First-principles data

formula	symmetry	case	experimental value	functional	remark	result
strontium titanium oxide (Sr3TiO5)	I4/mcm, tetragonal	-	-	r2SCAN+rVV10	-	net spin moment 0.00 Bohr magnetons per atom
GdSbBr6	C2, monoclinic	-	-	r2SCAN+rVV10	-	enthalpy of formation -1.37 eV/atom
cesium copper tantalum selenide (CsCu2TaSe4)	Ama2, orthorhombic	-	-	r2SCAN+rVV10	-	density 5.79 g/cm3; energy above the convex hull of competing phases -21 meV/atom; cohesive energy per atom 4.41 eV/atom
Ge2As2Se5	P-3m1, trigonal	H_i	-	r2SCAN+rVV10, against HSE06's band edges	-	depth of the defect's deepest level from the nearer band edge 0.19 eV; donor CTL below the CB minimum 0.56 eV; acceptor ionization energy 0.19 eV; E_f(H_i⁺, EF = E_VBM) 0.69 eV
gadolinium telluride (Gd4Te7)	P-4m2, tetragonal	-	-	DFT (r2SCAN)	-	density 7.39 g/cm3; energy above the convex hull of competing phases 42 meV/atom; cohesive energy per atom 4.38 eV/atom; density of states at the Fermi energy 0.10 per eV per atom
diaspore (aluminum oxide hydroxide)	-	-	-	the study of doping limits (r2SCAN+rVV10, against HSE06's band edges)	-	upper limit of the Fermi level under n-type doping, measured down from the CBM 3.56 eV; VBM-referenced Fermi energy at the hole-doping limit 0.98 eV
yttrium manganese germanide (YMn2Ge2)	I4/mmm, tetragonal	(103) slab, slab: large	-	RPBE	-	RPBE adsorption energy of N 0.06 eV; RPBE adsorption energy of O -0.73 eV; DFT-RPBE ΔΔE_ads(N − O) 0.794 eV
Ca26MgO27	Fm-3m	-	-	r2SCAN0	-	net spin moment 0.00 Bohr magnetons per atom
iron gallium silicide (Fe5Ga2Si)	P4/mmm, tetragonal	-	-	DFT (r2SCAN)	-	net spin moment 0.00 Bohr magnetons per atom
AuAl	Pnma	-	AuAl (phase not stated): band gap 0 eV (metallic, no gap)	DFT (r2SCAN)	-	theoretical Eg 0.00 eV
tetragonal BiLaOS2	-	-	-	HSE06+D3	-	cell volume per atom 21.8 A^3/atom
nickel oxide (Ni6O7)	P-1, triclinic	-	-	DFT (r2SCAN)	-	degree of flatness of the equilibrium particle shape 1.11; area fraction of the dominant facet family in the Wulff shape 36 %; sphericity (Wulff construction) 0.82
indium gallium aluminum oxide (InGa2AlO6)	Cm, monoclinic	-	-	DFT (r2SCAN)	-	cell volume per atom 11.1 A^3/atom
titanium tin oxide (TiSn2O6)	P4_2/mnm, tetragonal	-	-	DFT (r2SCAN)	-	shear modulus G 104 GPa; E-modulus 270 GPa
ordered Hf0.5Zr2.5C2	C2/m, monoclinic	-	-	DFT (r2SCAN)	-	net spin moment 0.00 Bohr magnetons per atom
ordered Sn0.9375Si0.0625H4	P1, triclinic	(01-1) slab	-	r2SCAN+rVV10	-	surface energy σ 0.09 J/m²
TmNiIn4 intermetallic	Cmcm, orthorhombic	(112) slab	-	DFT (r2SCAN)	on (112), S next to Ni and Tm, H to Tm	r2SCAN E_act for H2S_ads dissociation 0.30 eV; transition-state (TS) energy for H2S splitting at the r2SCAN level -0.673 eV
pyrochlore Y2Ti2O7	Fd-3m	-	-	r2SCAN for the defects, against the other code's G0W0 band edges	-	p-type pinning energy E_pin(p) − E_VBM(G₀W₀) 1.75 eV; depth of the n-type pinning level below the G₀W₀ quasiparticle CBM 0.55 eV
bismuth molybdenum oxide (Bi2MoO6)	Aea2, orthorhombic	Hf_Bi	-	the study of a defect in HSE06 (with r2SCAN's lattice and size correction)	-	HSE06 energy separation between the deepest defect level and the nearest band edge 0.34 eV; hafnium donor binding energy below the conduction band edge with the HSE06 hybrid functional 0.34 eV
Na2SbBr5	C2	-	-	r2SCAN+rVV10	-	enthalpy of formation -1.19 eV/atom
zinc nickel chromium oxide (Zn7Ni8CrO16)	C2/m, monoclinic	-	-	hybrid DFT (HSE06)	-	density 6.75 g/cm3; energy above the convex hull of competing phases 113 meV/atom
potassium zinc arsenide (KZnAs)	P4/nmm, tetragonal	-	-	DFT (r2SCAN)	-	theoretical Eg 0.35 eV
Ba4CaCuSi8B4O28	Fmm2	-	-	DFT (r2SCAN)	-	theoretical smallest valence-to-conduction band separation at the same k-point 2.37 eV
BiICl2	C2/m, monoclinic	-	-	r2SCAN+rVV10	-	cell volume per atom 35.2 A^3/atom